Calculated properties

| compound | space group | case | functional | remark | work function [eV] |
|---|---|---|---|---|---|
| Ag2Pd5Zr | I4/mmm | (100) facet, 10.1 Å thick | HSE12 | doubtful | 4.39 |
| NiSbS | P213 | (001) surface, 8.8 Å film | PBEsol | - | 4.61 |
| Fe5Ni7 | C2/m | (100) facet, 5.3 Å thick | HSE06 | - | 4.45 |
| Ge2LaPd | - | slab cut parallel to the (001) plane, ca. 9 Å thick, outermost lanthanum exchanged for lutetium | PBEsol | - | 4.34 |
| Ir6Mg5Ti | - | slab cut parallel to the (001) plane, ~13 Å slab cut parallel to {110} of the cubic parent structure, with Cd occupying the outermost Mg sites | HSE06 | - | 4.16 |
| ordered TiTa0.5Nb0.5N2 | I4/mmm | (100) facet, 10.8 Å thick | HSE06 | - | 2.82 |
| ZrCuGeAs | P4/nmm | (100) surface, 3.7 Å film | PBEsol | - | 4.65 |
| AsTiZr | I4/mmm | (100) facet, 5.6 Å thick | HISS | - | 3.67 |
| AlNb5W4 | P4/mmm | (101) facet, 12.7 Å thick | HSE06 | - | 3.85 |
| BiCu | - | In incorporated on the Bi sublattice (11-fold site) in a sheet, 1 in every 16 substituted | r²SCAN | doubtful | 3.90 |
| S4SnW | C2/m | two-dimensional crystal, number of layers: 2 | r²SCAN+D3(BJ) | - | 6.03 |
| VCoNi2Si5 | Imm2 | (010) surface, 5.7 Å film | LDA | - | 4.99 |
| CrHf2N3 | Immm | (001) facet, 4.6 Å thick | r²SCAN | - | 3.69 |
| VW4Si3 | I4/mcm | (101) surface, 6.4 Å film | PBEsol | - | 4.63 |
| MgMoTi2 | P4/mmm | (110) facet, 6.8 Å thick | WC | - | 3.78 |
| MoSe8Ti2Zr | - | neutral vacant Ti site in a sheet, periodic cell with 24 atoms | r²SCAN | - | 5.70 |